DFT results

Crystal  System  Functional  Remark  Result
amorphous In-Zn-O with In:Zn = 1:5  O atom (bonded to 1 In and 3 Zn; 2.96 Å from the defect) at an O vacancy holding one H (charge +1; as H on metal; the missing O was bonded to 4 Zn; nearest metals Zn at 1.9 Å, Zn at 2.0 Å, Zn at 2.0 Å, Zn at 2.6 Å and In at 3.0 Å)  HSE06 on r2SCAN geometries  such values missed their lab check; a learned potential made the glass  C_Q(¹⁷O) 2.53 MHz
amorphous In-Ga-Zn oxide (In:Ga:Zn = 3:1:1)  O atom (bonded to 3 In and 1 Ga; 3.12 Å from the defect) at an O vacancy holding one H (charge +1; as H on metal; the missing O was bonded to 2 In and 2 Zn; nearest metals Zn at 1.7 Å, Zn at 1.8 Å, In at 2.5 Å, In at 2.7 Å and Zn at 3.6 Å)  HSE06 on r2SCAN geometries  such values missed their lab check; a learned potential made the glass  C_Q(¹⁷O) 4.64 MHz
amorphous Ga-Zn-O with Ga:Zn = 1:5  O atom (bonded to 1 Ga and 2 Zn; 3.18 Å from the defect) at an O vacancy holding two H (charge +2; as one H on metal and a hydroxyl; the missing O was bonded to 4 Zn; nearest metals Zn at 1.9 Å, Zn at 1.9 Å, Zn at 2.3 Å, Zn at 2.9 Å and Zn at 3.1 Å)  LAK on r2SCAN geometries  such values missed their lab check; a learned potential made the glass  C_Q(¹⁷O) 4.23 MHz
a-In–Ga–Zn–O with cation ratio In:Ga:Zn = 1:3:6  O atom (bonded to 4 Zn; 3.11 Å from the defect) at an O vacancy holding one H (charge -1; as H on metal; the missing O was bonded to 1 Ga and 2 Zn; nearest metals Ga at 1.8 Å, Zn at 1.9 Å, Zn at 2.5 Å, Ga at 2.9 Å and Zn at 3.4 Å)  HSE06 on r2SCAN geometries  such values missed their lab check; a learned potential made the glass; it may ionize in a larger cell; metals trap two of the electrons, and in HSE06 such forms are almost never as stable as charge +1  C_Q(¹⁷O) -2.31 MHz
amorphous In-Zn-O with In:Zn = 1:2  O atom (bonded to 1 In and 3 Zn at 1.94 to 2.13 Å), defect-free, quenched sample 3  r2SCAN with semicore states  such values missed their lab check; a learned potential made the glass  C_Q(¹⁷O) -1.29 MHz
amorphous Ga-Zn-O with Ga:Zn = 5:1  O atom (bonded to 3 Ga and 1 Zn; to 2 Ga and 1 Zn without the defect; 2.95 Å from the defect) at interstitial H (charge -1; as a hydroxyl; nearest metals Ga at 2.5 Å, Ga at 2.5 Å, Ga at 2.5 Å, Zn at 2.6 Å and Ga at 3.2 Å)  HSE06 on r2SCAN geometries  such values missed their lab check; a learned potential made the glass; metals trap two of the electrons  C_Q(¹⁷O) -2.79 MHz
amorphous In-Ga oxide (In:Ga = 1:5)  O atom (bonded to 3 In and 1 Ga; to 2 In and 1 Ga without the defect; 2.82 Å from the defect) at interstitial H (charge -1; as a hydroxyl; nearest metals Ga at 2.2 Å, In at 2.6 Å, Ga at 2.8 Å, Ga at 2.8 Å and Ga at 3.1 Å)  HSE06 on r2SCAN geometries  such values missed their lab check; a learned potential made the glass; metals trap two of the electrons, and in HSE06 such forms are almost never as stable as charge +1; includes a lasting rearrangement of the glass; the sign means little, as η is near 1  C_Q(¹⁷O) -2.68 MHz
a-In–Ga–Zn–O with cation ratio In:Ga:Zn = 1:1:4  O atom (bonded to 2 In and 2 Zn at 1.93 to 2.52 Å), defect-free, quenched sample 6  LAK on r2SCAN geometries  such values missed their lab check; a learned potential made the glass  C_Q(¹⁷O) 2.01 MHz
a-In–Ga–Zn–O with cation ratio In:Ga:Zn = 1:2:1  O atom (bonded to 1 Ga and 2 Zn; 2.89 Å from the defect) at an O vacancy (charge 0; the missing O was bonded to 1 In and 2 Ga; nearest metals Ga at 1.5 Å, Ga at 1.8 Å, In at 2.9 Å, In at 2.9 Å and Zn at 3.2 Å)  HSE06 on r2SCAN geometries  such values missed their lab check; a learned potential made the glass  C_Q(¹⁷O) 5.21 MHz
amorphous In-Ga-Zn oxide (In:Ga:Zn = 10:1:1)  O atom (bonded to 4 In; 3.15 Å from the defect) at an O vacancy (charge 0; the missing O was bonded to 4 In; nearest metals In at 1.4 Å, In at 2.1 Å, In at 2.2 Å, In at 2.5 Å and In at 3.8 Å)  LAK on r2SCAN geometries  such values missed their lab check; a learned potential made the glass; it may ionize in a larger cell  C_Q(¹⁷O) -1.76 MHz
a-In–Ga–Zn–O with cation ratio In:Ga:Zn = 2:3:1  O atom (bonded to 2 Ga and 1 Zn; 3.21 Å from the defect) at an O vacancy holding two H (charge +2; as one H on metal and a hydroxyl; the missing O was bonded to 1 In, 2 Ga and 1 Zn; nearest metals Ga at 1.8 Å, Ga at 2.3 Å, In at 2.4 Å, Zn at 2.8 Å and Ga at 3.4 Å)  HSE06 on r2SCAN geometries  such values missed their lab check; a learned potential made the glass  C_Q(¹⁷O) 5.88 MHz
amorphous In-Ga oxide (In:Ga = 1:1)  O atom (bonded to 2 In and 2 Ga; to 1 In and 2 Ga without the defect; 2.27 Å from the defect) at an O vacancy with one H 3.2 Å away (charge -1; as H on metal; the missing O was bonded to 1 In and 2 Ga; the metals nearest to the vacant site are In at 1.7 Å, Ga at 1.7 Å, Ga at 2.2 Å, Ga at 2.6 Å and Ga at 3.5 Å)  r²SCAN  such values missed their lab check; a learned potential made the glass; metals trap two of the electrons, and in HSE06 such forms are almost never as stable as charge +1; includes a lasting rearrangement of the glass  C_Q(¹⁷O) -2.16 MHz; asymmetry parameter of the nuclear quadrupole interaction 0.71
amorphous Ga-Zn-O with Ga:Zn = 2:1  O atom (bonded to 2 Ga and 1 Zn at 1.83 to 1.97 Å), defect-free, quenched sample 7  LAK on r2SCAN geometries  such values missed their lab check; a learned potential made the glass  C_Q(¹⁷O) 5.13 MHz
amorphous In-Zn-O with In:Zn = 1:1  O atom (bonded to 2 In and 2 Zn; 3.75 Å from the defect) at an O vacancy with one H 2.2 Å away (charge -1; as H on metal; the missing O was bonded to 2 In and 1 Zn; the metals nearest to the vacant site are Zn at 1.7 Å, In at 1.7 Å, In at 1.9 Å, Zn at 3.1 Å and Zn at 3.5 Å)  HSE06 on r2SCAN geometries  such values missed their lab check; a learned potential made the glass; it may ionize in a larger cell; metals trap two of the electrons, and in HSE06 such forms are almost never as stable as charge +1  C_Q(¹⁷O) -2.47 MHz
amorphous In-Zn-O with In:Zn = 5:1  O atom (bonded to 3 In and 1 Zn; 3.19 Å from the defect) at an O vacancy holding two H (charge +2; as one H on metal and a hydroxyl; the missing O was bonded to 3 In; nearest metals In at 2.0 Å, In at 2.1 Å, In at 2.3 Å, Zn at 3.4 Å and In at 3.6 Å)  r²SCAN  such values missed their lab check; a learned potential made the glass  C_Q(¹⁷O) -3.19 MHz; asymmetry parameter of the nuclear quadrupole interaction 0.53
a-In–Ga–Zn–O with cation ratio In:Ga:Zn = 2:1:3  O atom (bonded to 1 In and 3 Zn; 2.79 Å from the defect) at interstitial H (charge -1; as H on metal; nearest metals Zn at 1.7 Å, Zn at 1.7 Å, Zn at 2.6 Å, Zn at 2.7 Å and Zn at 3.0 Å)  r²SCAN  such values missed their lab check; a learned potential made the glass; usually not the lowest form at this charge; includes a lasting rearrangement of the glass  C_Q(¹⁷O) -1.75 MHz; asymmetry parameter of the nuclear quadrupole interaction 0.52